DFT results

formula & space group & system & measured & theory & result \\
\hline
In3Se2S & Cm & -3% biaxial strain in the (001) plane & - & PBE+D3(BJ) & cell length a 20.06 Å; cell parameter along the b axis 3.867 Å; lattice constant c 8.709 Å; crystallographic density D$_{x}$ 5.436 g/cm3; nearest-neighbor distance averaged over all atoms 2.574 Å; minimum first-shell distance around In 2.520 Å \\
monoclinic HfTi$_{3}$O$_{8}$ & P2/c & P2/c order with 25% unlike pairs & - & HSE03 & calculated energy gap 3.73 eV \\
cubic Pb$_{2}$HfZrO$_{6}$ & Fm$\bar{3}$m & - & - & r2SCAN & atomic volume 14.2 Å^3/atom \\
WMo$_{2}$S$_{6}$ & - & isolated sheet, +3.6% biaxial strain in its plane & - & HSE06 & calculated direct band gap 1.306 eV \\
tetragonal YInN$_{2}$ & P4/nmm & +1.6% uniaxial strain along [110] & - & PBE & atomic volume 14.1 Å^3/atom \\
SnGeSi6 & Pm & +1.5% uniaxial strain along [010], other dimensions held & - & PBEsol & nearest-neighbor distance averaged over all atoms 2.389 Å; minimum first-shell distance around Ge 2.414 Å; maximum first-shell Ge–neighbour separation r$_{max}$ 2.574 Å \\
monoclinic W$_{3}$MoGeSi$_{7}$ & Pm & -2% biaxial strain in the (010) plane & - & r2SCAN & atomic volume 13.2 Å^3/atom \\
monoclinic Nb$_{2}$ZrTi$_{2}$N$_{5}$ & Cm & - & - & PBE & electronic DOS in a window of about ±0.2 eV centered on the Fermi energy 0.402 states/eV per atom \\
Sc2Se2Te & R3m & - & - & rev-vdW-DF2 & atomic volume 25.4 Å^3/atom \\
η-Cu2In & P63/mmc & - & formation enthalpy -24 kJ/mol (η) & MACE-MPA-0 (machine-learned potential) & heat of formation 0.10 eV atom⁻¹ \\
orthorhombic Pb$_{8}$SSe$_{7}$ & Amm2 & - & - & rev-vdW-DF2 & heat of formation -0.58 eV atom⁻¹ \\
tetragonal Sr$_{2}$RuFeO$_{6}$ & P4/mmm & +1.5% uniaxial strain along [110] & - & MACE-MPA-0 (machine-learned potential) & strain energy 1.516 meV/atom; uniaxial normal stress (compression negative) 2.522 GPa \\